Computed values

Compound  Symmetry  System  Functional  Remark  Isotropic ⁷⁹Br hyperfine coupling a [MHz]  Anisotropic ⁷⁹Br hyperfine constant b (A∥ = a + 2b) [MHz]
monoclinic hafnium(IV) oxide  P2$_{1}$/c, no. 14  substitutional Br on the O site, charge +2, spin 1/2, on the O site with 3 Hf at a mean 2.08 Å, about C1 symmetry, nucleus: Br with 2 O at 2.34 to 2.55 Å and 4 Hf at 2.52 to 3.00 Å, part of the defect, 2.34 Å from the atom with the most spin  PBEsol on HSE06 geometries  this charge is never the stable one; the isotropic part lacks core polarization  102  301